Simulation summary

1. 4H-SiC (#186), +2.4% uniaxial strain along [1-100], other dimensions held: GFN1-xTB (tight binding) energy difference ΔE with respect to the unstrained lattice 7.838 meV per atom, stress along the uniaxial loading direction (positive for tension) 9.122 GPa
2. ordered Ge1.5Si1.5C (#25), +2.4% biaxial strain in the (001) plane: GGA-PBEsol (remark: doubtful) energy difference ΔE with respect to the unstrained lattice 9.806 meV per atom
3. MgZn5S4Te2 (#156), +1.5% biaxial strain in the (0001) plane: GGA-PBEsol energy difference ΔE with respect to the unstrained lattice 3.353 meV per atom, mean in-plane stress σ_∥ (positive = tensile) 1.690 GPa
4. ordered BiTe0.5Se0.5 (#156), +2% biaxial strain in the (0001) plane, other dimensions held: GFN1-xTB (tight binding) energy difference ΔE with respect to the unstrained lattice 8.978 meV per atom, mean in-plane stress σ_∥ (positive = tensile) 2.304 GPa
5. YInAl2O6 (#155), -3% biaxial strain in the (0001) plane, other dimensions held: GGA-PBE energy difference ΔE with respect to the unstrained lattice 32.58 meV per atom, mean in-plane stress σ_∥ (positive = tensile) -17.68 GPa
6. Sc2Pt3Si2 (#55), +2.25% biaxial strain in the (010) plane, other dimensions held: PET-OMAD-S (machine-learned potential) energy difference ΔE with respect to the unstrained lattice 18.91 meV per atom, mean in-plane stress σ_∥ (positive = tensile) 8.073 GPa
7. B2 TiRu, +2.4% uniaxial strain along [110], other dimensions held: PET-OMat-S (machine-learned potential) energy difference ΔE with respect to the unstrained lattice 8.626 meV per atom, stress along the uniaxial loading direction (positive for tension) 7.681 GPa
8. Pb3SnTe4 (#123), -2.4% biaxial strain in the (001) plane: AM05 energy difference ΔE with respect to the unstrained lattice 17.06 meV per atom, mean in-plane stress σ_∥ (positive = tensile) -3.684 GPa
9. AuBr (#138), -2.25% uniaxial strain along [100]: PBE+D3(BJ) energy difference ΔE with respect to the unstrained lattice 0.640 meV per atom, stress along the uniaxial loading direction (positive for tension) -0.354 GPa
10. ordered Sc0.4In0.4Ga0.2N (#160), +1% biaxial strain in the (0001) plane, other dimensions held: GGA-PBEsol energy difference ΔE with respect to the unstrained lattice 3.378 meV per atom, mean in-plane stress σ_∥ (positive = tensile) 4.788 GPa
11. Ni3Si (#221), +1.2% biaxial strain in the (111) plane: GFN1-xTB (tight binding) energy difference ΔE with respect to the unstrained lattice 1.370 meV per atom, mean in-plane stress σ_∥ (positive = tensile) 0.813 GPa
12. rutile (TiO2), +3% biaxial strain in the (100) plane: GGA-PBE energy difference ΔE with respect to the unstrained lattice 19.17 meV per atom, mean in-plane stress σ_∥ (positive = tensile) 9.629 GPa